Calculated properties

We ran ωB97X-D3(BJ) on an intermediate of the gas-phase ligand exchange PtH2(MeCp)(CH3) + AlH3 → PtH3(MeCp) + AlH2(CH3) (singlet spin state, old bonds retained alongside the new) and found that its r(Pt–C) of the scissile bond is 2.34 Å, its Mayer bond order of the Pt–C bond broken in the reaction is 0.35, its r(Al–H) of the scissile bond is 1.87 Å, its Mayer bond order of the Al–H bond broken in the reaction is 0.30, its Pt–H distance (bond formed in the reaction) is 1.63 Å and its bond order (Mayer) of the Pt–H bond formed on going from reactants to products is 0.56.
We ran harmonic transition-state theory on rev-vdW-DF2 on the reaction AlH2(EtCp)* → AlH(EtCp)* + H* on Al/Ru-terminated RuAl(110) (remark: this method missed its lab check on barriers) and found that its log10 of the fraction of gas-phase collisions with the surface that lead to reaction at 300 °C is 0.0.
We ran DFT-r2SCAN on a Ga atom (neighbours O at 1.80, 1.83 and 1.93 Å; H at 1.62 Å; nearest metal Ga at 3.08 Å; 1.62 Å from the defect) at an O vacancy holding one H (charge +1; as H on metal; the missing O was bonded to 1 In, 2 Ga and 1 Zn; nearest metals Ga at 1.8 Å, Zn at 2.1 Å, Ga at 2.3 Å, In at 2.4 Å and Ga at 3.5 Å) in amorphous In-Ga-Zn-O (In:Ga:Zn = 1:4:1) (remark: such values missed their lab check; a learned potential made the glass) and found that its quadrupole interaction constant C_Q of the ⁷¹Ga nucleus is 18.4 MHz and its η$_Q$ is 0.71.
We ran r2SCAN+rVV10 on a Cl atom (bonded to Nb, and to Ir of the surface; one of 4 alike) of intact adsorbed NbCl5 on pristine iridium (111) substrate (adsorbate coverage of 0.98 per nm²) and found that its bonded Cl–Nb distance is 2.58 Å, its Cl–Ir bond length to the surface is 2.39 Å and its height along the surface normal, measured from the adsorbate-free slab's topmost heavy atom is 2.4 Å.
When the reaction Mg* + 2 CH3SH(g) → Mg vacancy holding 2 H + Mg(SCH3)2(g) at a top Mg atom (originally bonded to 5 O) on pristine MgO(100) surface (1.41 nm² supercell) is calculated with ωB97M-V//r2SCAN+rVV10 (remark: r2SCAN+rVV10 missed its lab check on which materials etch), the energy of the overall reaction per atom removed is 2.91 eV.
When a shorted capacitor of wurtzite Al0.86Sc0.14N (0001) between N-ended WN(0001) electrodes (8 cation planes thick, ordered alloy with zigzag chains of the rarer cation, NiAs-type WN strained to fit the film, abrupt single-domain model) is calculated with PBEsol with a finer k-mesh on r2SCAN+rVV10 geometries (remark: the same calculation in HSE06 missed its lab check; an electrode reconstructed), the n-type SBH (polarization away from the interface) is 2.61 eV, the Φ$_n$ (P pointing toward the interface) is 2.93 eV, the E$_F$ − E$_V$ at the interface that the polarisation points away from is 0.80 eV and the Schottky barrier for holes Φ$_{Bp}$ (P toward the contact) is 0.48 eV.
We ran DFT-r2SCAN on 4H-SiC (space group P6₃mc) with 1.56% of the Si atoms replaced by Be (7.6×10²⁰ cm⁻³) (dopants neutral and periodically arranged, hexagonal-site dopant beside 4 C, cell fixed at undoped r2SCAN, Wyckoff site symmetry 3m) (remark: not checked against measurements; another form is close in energy, and other methods may prefer it) and found that its average relative change in lattice parameter for an unconstrained cell is -0.022 %, its relative change in lattice parameter c on relaxing the cell is 0.058 %, its relative change in lattice parameter perpendicular to c at zero stress is -0.062 %, its linear lattice strain per unit dopant concentration is -0.29 Å3 and its calculated ΔE$_g$ from dopant-induced strain only is -0.006 eV.
We ran DFT-HSE06 on Ti on Si's site near the interface of SiO2 on Si(001) (model 3) (1.6 Å into the amorphous SiO2 from interface 2, at a site bonded to 4 O) (remark: one site in one model) and found that its total spin magnetization in charge state 0 is 0.00 Bohr magnetons, its nearest-neighbor distance of the Ti atom, to O, charge state 0 is 1.769 Å and its IAO-based partial atomic charge on Ti at total charge 0 is 1.57 e.
We ran a mean-field microkinetic model on RPBE//rev-vdW-DF2 (worse than guessing on published processes) on thermal ALD of ZrAl3 on Al-terminated D023-ZrAl3(110) from Zr(N(CH3)2)3Cp, then Al(N(CH3)2)3, then H2 (doses: 10 Pa for 2 s then 100 Pa for 10 s then 100 Pa for 10 s, with 5 s purges) (remark: this model missed its lab check; the model has no sink for the precursor's carbon, so any that stays limits growth; saturation is unsure, as dense layers rebuild the surface; the cycles deposit an excess of the co-reactant's metal; the co-reactant alone keeps depositing its own metal) and found that its net Al GPC at 400 °C is 980 atoms/nm² and its net Zr GPC at 400 °C is 0.00 atoms/nm².
When the gas-phase dissociative ionization e⁻ + ScCl2(NEt2) → ScCl2 + NEt2⁺ (rearranged) + 2 e⁻ is calculated with ωB97M-V//ωB97X-D3(BJ) (remark: not checked against measurements; unsure, as CCSD(T) disagrees), the 0 K thermochemical limit for the reaction is 8.90 eV.
When a surface O atom (bonded to H and 3 Al; 0.1 Å below the adsorbate-free surface's top heavy atom) beside the adsorbed product of the step H2 → H* + H* (H2 dissociates at a bond to H) on clean α-Al$_2$O$_3$(0001) slab (adsorbate coverage of 0.73 per nm²) is calculated with HSE06 ΔSCF on r2SCAN+rVV10 geometries (remark: the product may have lower forms), the O 1s core ionization energy (relative to the vacuum level of the surface with no adsorbate, calibrated using one experimental peak) is 537.74 eV and the oxygen 1s core-electron binding energy shift (ΔCEBE) from the same level in the substrate is 2.51 eV.
When the (110) surface plane of HfSi$_2$ (hafnium disilicide) [Cmcm] (C49 structure, axes c < a < b, 17.7 Å slab, relaxed in the 1×1 cell, cut between atomic planes 0.70 Å apart, with Si outermost on both sides, on one of the slab's two faces, for the Hf atom 1.25 Å below the outermost atom) is calculated with DFT-r2SCAN (remark: r2SCAN probably overstates the clean faces' magnetism; may depend on the slab's thickness; the slab may have begun to change phase, so it may depend on the thickness), the outward relaxation relative to the bulk-terminated position is -0.07 Å, the lateral displacement relative to the bulk-terminated position is 0.01 Å, the Bader effective charge Q is 1.28 e, the minimum Hf-Si distance is 2.65 Å and the atomic magnetic moment is 0.21 Bohr magnetons.